We ran HSE06 on Ti substituting for Mg paired with Li substituting for Mg in rock salt MgO (charge 0, spin 1/2, about Cs symmetry, nucleus: O with 1 Ti at 2.05 Å, 4 Mg at 2.06 to 2.11 Å and 1 Li at 2.21 Å, 2.05 Å from the atom with the most spin) and found that its isotropic ¹⁷O hyperfine coupling a is 1.20 MHz, its axial ¹⁷O hyperfine coupling b (A∥ = a + 2b) is -4.63 MHz, its quadrupole coupling eQVzz/h of ¹⁷O is -0.93 MHz, its field-gradient asymmetry η is 0.27, its net spin on the atom (in its Voronoi cell) is 0.029 electrons and its net p spin on the atom (in its PAW sphere) is 0.011 electrons.

We ran r2SCAN+rVV10 with spin–orbit coupling on Pb substitutional at the Ga site of freestanding single-layer GaSe (remark: such values missed their lab check) and found that its transition level above valence band (+1/0) is 1.18 eV, its transition level below conduction band (+1/0) is 1.39 eV, its transition level relative to the vacuum level (+1/0) is -4.88 eV, its transition level above valence band (0/-1) is 1.85 eV, its transition level below conduction band (0/-1) is 0.72 eV and its transition level relative to the vacuum level (0/-1) is -4.21 eV.

When an added Rh atom in a-MgAl2O4 (for q = 0, averaged over cells with only the lowest-energy site of each counted) is calculated with DD-PBE0 on r2SCAN geometries (remark: not checked against measurements; a learned potential made the glass), the solution energy (against a free Rh atom) is -1.15 eV.

When B diffusion along the coincidence interface of Cu(111) with Ti-terminated TiN(111) (matched at 4:3 surface cells, rotated by 30°, TiN strained by -2.4% and -2.4%) is calculated with RPBE (remark: the same calculation in r2SCAN missed its lab check; an idealized interface), the energy of the substitutional B above the most stable state of B there is 0.48 eV and the energy of the interstitial B above the most stable state of B there is 0.00 eV.

When SiHI2* on Si-terminated Mo3Si(110) precovered by PF3* at 3.7 nm⁻² (1.35 nm² of surface per periodic cell) is calculated with rev-vdW-DF2 (remark: the layer rearranges into a higher form than its reference, and a lower one may exist; an adsorbed state may be short-lived), the net Bader charge on the adsorbate is -0.08 e, the work function change on adsorption is -0.13 eV and the highest harmonic wavenumber of the adsorbate is 2158 cm-1.

When gaseous As(SiH3)2 (name: bis(silyl)arsenic) is calculated with binary-encounter-Bethe (BEB) theory on G0W0 levels//ωB97X-D3(BJ) (remark: not checked against measurements), the electron-impact ionization rate coefficient (Maxwellian electrons, kT = 2 eV) is 5.9e-16 m³/s, the electron-impact ionization rate coefficient (Maxwellian electrons, kT = 3 eV) is 4.4e-15 m³/s, the electron-impact ionization rate coefficient (Maxwellian electrons, kT = 5 eV) is 2.6e-14 m³/s and the electron-impact ionization rate coefficient (Maxwellian electrons, kT = 10 eV) is 1.2e-13 m³/s.

When S in place of one Ta atom 3.3 Å below the N-terminated ε-TaN(10-11) surface is calculated with rev-vdW-DF2, the height of S above the clean surface's top atoms is -2.81 Å, the displacement of S from the lattice site is 0.71 Å, the distance from S to the nearest N is 2.20 Å, the distance from S to the nearest Ta is 2.27 Å, the Bader charge of S is -0.40 e and the largest displacement of a host atom is 0.22 Å.

When an O atom (bonded to 2 In and 1 Ga; 3.26 Å from the defect) at an O vacancy with one H 3.9 Å away (charge -1; as H on metal; the missing O was bonded to 2 In and 1 Zn; the metals nearest to the vacant site are Ga at 1.1 Å, Zn at 1.8 Å, Zn at 2.0 Å, In at 3.3 Å and Zn at 3.4 Å) in amorphous In-Ga-Zn-O (In:Ga:Zn = 3:1:1) is calculated with r2SCAN (remark: not checked against measurements; a learned potential made the glass; it may ionize in a larger cell; metals trap two of the electrons, and in HSE06 such forms are almost never as stable as charge +1; without the cell's charged background, about 0.2 eV higher per unit of positive charge; with the core hole its sign may differ), the initial-state O 1s binding-energy shift (relative to its element's mean in the defect-free film) is -0.09 eV and the initial-state O 1s binding-energy shift (relative to the same atom without the defect) is -0.38 eV.

We ran transition-state theory on PBEsol on an individual Nb adatom at the Pd(111) B-step with triangular microfacets (remark: the same calculation in r2SCAN+rVV10 missed its lab check on barriers; the adatom is metastable, as it's lower once it enters or rearranges the surface; the program warned about an electronic state; the prefactor is assumed, and may be tenfold off; only a scale, as the barrier is under 3 kT) and found that its rate per path of descending the step by exchange (250 °C) is 4.5e+11 s⁻¹ and its rate per path of descending the step by exchange (400 °C) is 7.3e+11 s⁻¹.

We ran harmonic transition-state theory on rev-vdW-DF2 on the reaction N2H4* → 2 NH2* on Rh(211) precovered with 1.7 acac per nm² (1.78 nm² cell, acac: acetylacetonate) (remark: this method missed its lab check on clean surfaces' barriers; any barrier to entering the layer is left out) and found that its log10 of the reaction probability per collision from the gas (300 °C, if the layer doesn't block it) is 0.0.

When N on O's site next to a vacancy of Ga in β-Ga2O3 (space group C2/m) (on the Ga site with 4 O neighbours at a mean 1.84 Å and the O site with 3 Ga neighbours at a mean 1.87 Å, net spin 2 μB at charge 0 and 1 μB at charge -1) is calculated with HISS (remark: one charge is never the lowest (negative U); such values missed their lab check), the vertical photoionization energy (electron release from charge -1) is 3.55 eV.

We ran r2SCAN on S on C's site next to a vacancy of C in 4H-SiC (space group P63mc) (in its lowest form at each charge) (remark: not checked against measurements) and found that its lowest principal value of the elastic dipole (positive if it expands the crystal) (charge 0) is -6.8 eV, its middle principal value of the elastic dipole (positive if it expands the crystal) (charge 0) is 19.6 eV and its highest principal value of the elastic dipole (positive if it expands the crystal) (charge 0) is 23.6 eV.